compound & symmetry & system & method & lowest optical phonon at the zone centre (negative if imaginary) [cm⁻¹] \\
\hline
ordered Si0.5Sn0.5 & P6_3mc & under biaxial strain of -2% in the (0001) plane & HSE06 & 30.65 \\